{"formula": "substrate-free 1L 2H-WSe2 with one Ti adatom", "xc": "DFT-HSE06", "remark": "the same atoms are lower as another defect; such sites, shapes and spins missed their lab check", "overall spin moment when the charge is -1 [μ_B]": 5, "d_min(Ti–Se) in charge state -1 [Å]": 2.63, "perpendicular height of the Ti atom above the sheet's outermost atomic plane for q = -1 [Å]": 1.78, "Bader (QTAIM) charge of the Ti atom, q = -1 [e]": 0.62}
{"formula": "V_O near the a-SiO2/a-InGaZnO4 interface, model 2", "case": "at a depth of 1.2 Å in amorphous InGaZnO4 from interface 1, with 1 In and 2 Zn nearest neighbors", "xc": "DFT-HSE06", "remark": "one site in one model", "integrated spin density in charge state +1 [μ_B]": 1, "min. Zn-In distance across vacancy (charge state +1) [Å]": 3.14, "maximum Hirshfeld spin moment on a single atom (Zn), charge state +1 [μ_B]": 0.26}
{"formula": "adatom of Cl on free-standing puckered monolayer SnSe", "xc": "DFT-HSE06", "remark": "such sites, shapes and spins missed their lab check", "overall spin moment when the charge is +1 [μ_B]": 0.0, "d_min(Cl–Sn) in charge state +1 [Å]": 2.33, "perpendicular height of the Cl atom above the sheet's outermost atomic plane for q = +1 [Å]": 1.86, "Bader (QTAIM) charge of the Cl atom, q = +1 [e]": -0.56, "overall spin moment when the charge is 0 [μ_B]": 1, "d_min(Cl–Sn) in charge state 0 [Å]": 2.44}
{"formula": "interstitial F near the a-HfO2/a-InGa3Zn2O8 interface", "case": "in a-HfO2, 0.1 Å from interface 1, bonded to 1 Hf + 1 Zn for q = +1 and 2 Hf + 1 Zn for q = -1", "xc": "DFT-HSE06", "remark": "one site in one model", "integrated spin density in charge state -1 [μ_B]": 0.00, "shortest bond length of the F atom, to Zn, charge state -1 [Å]": 2.103, "IAO partial charge on F (charge state -1) [e]": -0.63}
{"formula": "V_N near the Al0.25Ga0.75N/GaN(0001) interface, with the Al0.25Ga0.75N pseudomorphic", "case": "interface 1: Ga-polar GaN(0001) against Al0.25Ga0.75N, site 1.6 Å into GaN with 4 Ga neighbours", "xc": "DFT-HSE06", "remark": "one site in one model", "integrated spin density in charge state 0 [μ_B]": 1, "minimum Ga–Ga distance across the vacancy (q = 0) [Å]": 2.94, "maximum Hirshfeld spin moment on a single atom (Ga), charge state 0 [μ_B]": 0.15}
{"formula": "O vacancy in the vicinity of the a-InGa3Zn2O8/a-Al2O3 interface", "case": "at a depth of 1.1 Å in amorphous InGa3Zn2O8 from interface 1, with 2 Ga and 1 In nearest neighbors", "xc": "DFT-HSE06", "remark": "one site in one model", "integrated spin density in charge state 0 [μ_B]": 0.00, "minimum Ga–Ga distance across the vacancy (q = 0) [Å]": 3.18}
{"formula": "Si vacancy with added H near the interface of SiO2 on Si(001) (model 3)", "case": "3.4 Å deep in Si, measured from interface 1", "xc": "DFT-HSE06", "remark": "one site in one model", "integrated spin density in charge state -2 [μ_B]": 1, "shortest bond length of the H atom, to Si, charge state -2 [Å]": 1.485, "IAO partial charge on H (charge state -2) [e]": -0.07, "maximum Hirshfeld spin moment on a single atom (Si), charge state -2 [μ_B]": 0.22}
{"formula": "single hydrogen atom adsorbed on a suspended GaS monolayer", "xc": "DFT-HSE06", "remark": "the same atoms are lower as another defect; such sites, shapes and spins missed their lab check", "overall spin moment when the charge is +1 [μ_B]": 0.0, "d_min(H–S) in charge state +1 [Å]": 1.35, "perpendicular height of the H atom above the sheet's outermost atomic plane for q = +1 [Å]": 1.09, "Bader (QTAIM) charge of the H atom, q = +1 [e]": 0.09, "overall spin moment when the charge is 0 [μ_B]": 1, "d_min(H–S) in charge state 0 [Å]": 1.38}
{"formula": "Zn-for-Ge substitution in suspended single-layer GeSe with puckered (phosphorene-like) structure", "xc": "DFT-HSE06", "remark": "such sites, shapes and spins missed their lab check", "overall spin moment when the charge is -1 [μ_B]": 1, "d_min(Zn–Se) in charge state -1 [Å]": 2.46, "Bader (QTAIM) charge of the Zn atom, q = -1 [e]": 0.82, "overall spin moment when the charge is -2 [μ_B]": 0.0, "d_min(Zn–Se) in charge state -2 [Å]": 2.45, "Bader (QTAIM) charge of the Zn atom, q = -2 [e]": 0.82}
{"formula": "O vacancy with added F near the amorphous HfO2/amorphous In2O3 interface", "case": "2.4 Å from interface 1 on the amorphous In2O3 side", "xc": "DFT-HSE06", "remark": "one site in one model", "integrated spin density in charge state +1 [μ_B]": 0.00, "shortest bond length of the F atom, to In, charge state +1 [Å]": 2.228, "IAO partial charge on F (charge state +1) [e]": -0.50}
{"formula": "an O vacancy near the interface of Al2O3 on 4H-SiC(0001)", "case": "4.8 Å into the amorphous Al2O3 from interface 1, the Si face, (0001), of 4H-SiC against Al2O3, at a site bonded to 4 Al", "xc": "DFT-HSE06", "remark": "one site in one model", "integrated spin density in charge state 0 [μ_B]": 0.00, "minimum Al–Al distance across the vacancy (q = 0) [Å]": 2.55}
{"formula": "complex of added H and an N dangling bond (two Si nearest neighbors) in the vicinity of the Si3N4/Si(001) interface", "case": "4.2 Å from interface 2 on the amorphous Si3N4 side", "xc": "DFT-HSE06", "remark": "one site in one model", "integrated spin density in charge state 0 [μ_B]": 0.00}